Computed values

gas-phase ligand-exchange reaction SiCl(CH3)3 + Si2H6 → SiHCl(CH3)2 + CH3SiH2SiH3 by transition-state theory with Eckart tunneling on PBE0-D3(BJ)//ωB97X-D3(BJ) (remark: not checked against measurements) -> log10 rate constant (cm3 molecule-1 s-1, 100 °C, high-P limit) -51.6, log10 rate constant (cm3 molecule-1 s-1, 200 °C, high-P limit) -43.9, log10 rate constant (cm3 molecule-1 s-1, 300 °C, high-P limit) -38.8, log10 rate constant (cm3 molecule-1 s-1, 400 °C, high-P limit) -35.3